Computed values

r²SCAN with HSE06 band edges + a polaron self-interaction correction run on HfZrO4 (hafnium zirconate) (#65), Cd_Hf defect (remark: the host's gap may be too narrow) finished: double acceptor level (2-/-) above Ev = 0.85 eV, double acceptor level (2-/-) below Ec = 4.44 eV
HSE06 ΔSCF on r²SCAN+rVV10 geometries run on clean surface of Al2O3 in the amorphous phase, Si atom (in C3H9Si; bonded to 3 C, and to O of the surface) of reacted SiMe3Cl (split into C3H9Si (on O) and Cl (on Al)), areal coverage of 0.90 per square nanometer (remark: not checked against measurements; one small patch, and a learned potential made the glass; other products may be lower) finished: shift of the silicon 2p3/2 binding energy from that of silicon bonded to 3 C and one Cl in trimethylsilyl chloride vapour = -0.27 eV
HSE06 on r²SCAN geometries run on amorphous gallium zinc oxide with an atomic Ga:Zn ratio of 2:1, O atom (neighbours Ga at 1.81 Å (which has 4 O), Ga at 1.91 Å (5 O), Zn at 1.93 Å (4 O); 3.1 Å from the defect) at interstitial H (charge -1; as H on metal; nearest metals Ga at 1.6 Å, Zn at 1.8 Å, Zn at 3.0 Å, Ga at 3.4 Å and Ga at 3.4 Å) (remark: such values missed their lab check; a learned potential made the glass; usually not the lowest form at this charge) finished: NQCC C_Q for ¹⁷O = 5.72 MHz, asymmetry parameter of the nuclear quadrupole interaction = 0.54
PBEsol ΔSCF on r²SCAN+rVV10 geometries run on OH/H-terminated Si(100)-(2×1) (one of each per dimer, all OH on the same side of the dimer row), N atom (in a molecule with no bond to the surface; bonded to H and 2 Si; accepting an H bond from O, donating an H bond to O) of intact adsorbed SiMe3(NHSiMe3), areal coverage of 0.85 per square nanometer (remark: its lab check passed, but had no case like this; the surface is metastable, as it has a lower form) finished: EB(N 1s) (adsorbate-free surface E_vac = 0, calibrated to one experimental line) = 402.43 eV
r²SCAN+rVV10 run on amorphous SiO_x network with stoichiometry x = 1.75 (represented by Si40O70), reaction Si-Si + HCl → Si-Cl + H-Si of one molecule with one Si-Si bond, one bond selected for low TS energy, r = 2.35 Å, CN(attacked Si) = 3 O + 1 Si, CN(leaving Si) = 3 O + 1 Si, angles to the bond at the leaving atom 105°, 112° and 116° (remark: barely checked against measurements; the glass is a bond-switching model; other bonds change too; probably about 0.2 eV too low, to judge by coupled cluster on molecules) finished: ETS (vs. free gas + empty glass) = 0.92 eV, activation energy Ea from the lowest-energy pre-reaction state at the bond = 1.41 eV
PBEsol run on (101) surface of α-cristobalite SiO2 with 4.9 Q³ silanols/nm², band of the O-H stretch of weakly hydrogen-bonded OH bonded to Si (the higher in wavenumber of 2 such; 2 modes per cell) at the reacting site before the step O-H* + SiMe3(NC4H8) → O-SiMe2(NC4H8)* + CH4, in-plane cell area of 1.6 nm² (remark: such values missed their lab check in r2SCAN+rVV10) finished: intensity-weighted mean harmonic frequency = 3589 1/cm
r²SCAN on r²SCAN+rVV10 geometries run on clean (100) surface of MgO, C atom (in C4F5; bonded to 2 C and F; C-C 1.37 to 1.40 Å, C-F 1.42 Å) of reacted hexafluorobutadiene (split into C4F5 (on Mg and O) and F (on Mg)), areal coverage of 0.71 per square nanometer (remark: other products may be lower) finished: ground-state Bader charge of C = 0.58 e, QTAIM charge of C in the presence of the core hole, including the hole's charge = -0.66 e, Bader electrons gained by the adsorbate upon core-hole creation (overestimates the charge transfer) = 0.23
RPBE on rescaled r²SCAN geometries run on MoSi2 (I4/mmm), free-standing 2.94 nm thick (110) film, 13 atomic layers, with 5.6 F atoms/nm² adsorbed in an ordered layer on the top face finished: DOS at EF per conductor atom = 0.199 states/(eV atom)
r²SCAN + spin-orbit coupling + Boltzmann transport with a constant relaxation time run on Mg3Pt (#185), r2SCAN lattice parameters and atomic positions (remark: the same calculation in r2SCAN missed its lab check on Hall coefficients for a constant mean free path; may not be converged) finished: 295 K ordinary Hall coeff. (low field, B along a, − for electrons, + for holes) = 4.48 ×10⁻¹⁰ m³/C, low-field ordinary RH (295 K, H ∥ c) = 1.68 ×10⁻¹⁰ m³/C, orientationally averaged weak-field ordinary Hall coefficient at 295 K = 3.54 ×10⁻¹⁰ m³/C
HSE06 on r²SCAN geometries run on amorphous In-Zn oxide (In:Zn = 1:2), Zn atom (bonded to 4 O; to 3 O without the defect; 4.00 Å from the defect) at an O vacancy (charge +2; the missing O was bonded to 2 In and 2 Zn; nearest metals In at 2.4 Å, Zn at 2.5 Å, Zn at 2.7 Å, In at 2.8 Å and Zn at 2.9 Å) (remark: such values missed their lab check; a learned potential made the glass; includes a lasting rearrangement of the glass; the sign means little, as η is near 1) finished: C_Q (e²qQ/h) of ⁶⁷Zn = 25.7 MHz
binary-encounter-Bethe (BEB) theory on G0W0 levels//ωB97X-D3(BJ) run on gaseous iPr-amd, name: the neutral radical of the N,N'-diisopropylacetamidinato ligand (remark: not checked against measurements) finished: total electron-impact ionization cross section at 10 eV = 0.117 Å², total electron-impact ionization cross section at 12 eV = 0.790 Å², total electron-impact ionization cross section at 15 eV = 3.19 Å², total electron-impact ionization cross section at 20 eV = 9.18 Å², total electron-impact ionization cross section at 30 eV = 18.0 Å², total electron-impact ionization cross section at 50 eV = 25.3 Å²
LAK on r²SCAN geometries run on amorphous indium zinc oxide with an atomic In:Zn ratio of 1:3, In atom (bonded to 6 O; 2.50 Å from the defect) at interstitial H (charge +1; as a hydroxyl; nearest metals Zn at 2.3 Å, In at 2.5 Å, In at 2.5 Å, In at 2.7 Å and In at 2.8 Å) (remark: such values missed their lab check, which had only other elements; a learned potential made the glass) finished: ¹¹⁵In quadrupolar coupling constant C_Q = 151 MHz